First-principles data

Q: What does G0W0@ωB97X-D3(BJ)//ωB97X-D3(BJ) give for gaseous MnCl(CO)5 (name: pentacarbonylchloromanganese) (remark: not checked against measurements)?
A: The binding energy of occupied level 7 (counted from the highest, with levels of like energy grouped) is 15.4 eV, the binding energy of occupied level 8 (counted from the highest, with levels of like energy grouped) is 16.5 eV, the binding energy of occupied level 9 (counted from the highest, with levels of like energy grouped) is 17.0 eV, the binding energy of occupied level 10 (counted from the highest, with levels of like energy grouped) is 17.6 eV, the binding energy of occupied level 11 (counted from the highest, with levels of like energy grouped) is 19.6 eV and the binding energy of occupied level 12 (counted from the highest, with levels of like energy grouped) is 20.3 eV.

Task: estimate the RPBE//r²SCAN+rVV10 result for the reaction O-Sc(C5H5)2* + H2O → O-Sc(C5H5)(OH)* + CpH (co-reactant's ligand exchange; following O-H* + ScCp3 → O-Sc(C5H5)2* + CpH; the grafted Sc is bonded to one O and one OH of the surface) on hydroxylated α-cristobalite SiO2(101) (single silanols, 4.9 OH/nm²) (cell area 1.63 nm²) (remark: not checked against measurements; includes a rearrangement of the surface).
Answer: adsorption energy before reaction (negative if bound) -0.89 eV